Calculated properties

With HSE06 hybrid DFT, we obtain for an interfacial N dangling bond backed by three Ga, with F added, in Si₃N₄ on the polar faces of Al₀.₂₅Ga₀.₇₅N (interface 2 (Si₃N₄ on N-polar Al₀.₂₅Ga₀.₇₅N(0001̄)), 1.0 Å into the Al₀.₂₅Ga₀.₇₅N) (remark: one site in one model; the site was built around H, so may be tight; a lower structure may be missing; a nearby site is lower; a lower state of another sort isn't counted; not checked against measurements) a F binding energy, EF at the valence band top of Al₀.₂₅Ga₀.₇₅N, reference interstitial F 6.0 Å into Al₀.₂₅Ga₀.₇₅N, positive when bound of 2.75 eV.